Na3Y(PO4)2 (C2/m) was studied in r2SCAN meta-GGA, where its bandgap (r2SCAN, SOC not included) equals 5.61 eV.

Within r2SCAN meta-GGA, monoclinic CaS6Sr (No. 5) is found to have a 3p-projected electron count per S site in the occupied bands of 4.6 and a mean energy of the filled sulfur 3p states measured from the valence band edge of -3.86 eV.

monoclinic PSe2TeY4 (No. 10) was studied in r²SCAN+rVV10, where its interband contribution to ε_2 at 3 eV equals 3.8 and its interband contribution to ε_2 at 5 eV equals 8.5.

TiTaPd (P4/nmm) was studied in r2SCAN meta-GGA, where its formation energy per atom equals -0.3 eV/atom.

monoclinic KS3SiTl (No. 12) was studied in r²SCAN+rVV10, where its electric field gradient (EFG) V_zz at potassium nuclei equals 1.26 ×10²¹ V/m², its η of the EFG at K equals 0.27, its magnitude of C_Q(K) equals 1.84 MHz, its highest zero-field quadrupole resonance frequency of the K nuclei equals 0.929 MHz, its electric field gradient (EFG) V_zz at thallium nuclei equals -10.2 ×10²¹ V/m² and its η of the EFG at Tl equals 0.21.

Within r2SCAN meta-GGA, monoclinic In2LaPt2 (No. 11) is found to have a D(E_F) of 0.38 per eV per atom.

orthorhombic B5Fe12Si (No. 71) was studied in r2SCAN meta-GGA, where its ħω_p equals 3.32 eV, its RMS Fermi velocity equals 2.58 ×10⁵ m/s, its product of resistivity and mean free path equals 14.2 ×10⁻¹⁶ Ω m², its ħω_p,min equals 3.04 eV, its largest principal value of ω_p equals 3.49 eV and its figure of merit ρλ along the optimal transport axis equals 12.5 ×10⁻¹⁶ Ω m².

Ba7Sn3N2 (Cmmm) was studied in r2SCAN meta-GGA, where its 2p-projected electron count per N site in the occupied bands equals 4.8 and its barycentre of the filled part of the N 2p band referenced to the Fermi energy equals -1.36 eV.

monoclinic CeRb2S6Y2 (No. 12) was studied in r²SCAN+rVV10, where its 4p-projected electron count per Rb site in the occupied bands equals 6.0, its mean energy of the filled rubidium 4p states measured from the valence band edge equals -9.76 eV, its 5d-projected electron count per Ce site in the occupied bands equals 2.1, its 4f-projected electron count per Ce site in the occupied bands equals 1.0, its mean energy of the filled cerium 4f states measured from the valence band edge equals -0.47 eV and its 4d-projected electron count per Y site in the occupied bands equals 1.7.

monoclinic CaO6PaRa2 (No. 12) was studied in r2SCAN meta-GGA, where its Ra-6d N(E_F) per eV per Ra atom equals 0.042, its Ca-3d N(E_F) per eV per Ca atom equals 0.11, its Pa-6d N(E_F) per eV per Pa atom equals 0.004, its Pa-5f N(E_F) per eV per Pa atom equals 0.29 and its O-2p N(E_F) per eV per O atom equals 0.79.

orthorhombic CuLa2PtZn4 (No. 38) was studied in r2SCAN meta-GGA, where its interband contribution to ε_2 at 3 eV equals 11 and its interband contribution to ε_2 at 5 eV equals 6.9.

cubic Al2Hf6N (No. 225) was studied in r2SCAN meta-GGA, where its K_0 equals 138 GPa.